DFT results

crystal; symmetry; system; theory; formation energy per atom [eV per atom]
LaZrSi; P4/nmm; -; r2SCAN; -0.65
Au2In; Pnma; no spin; r2SCAN; -0.18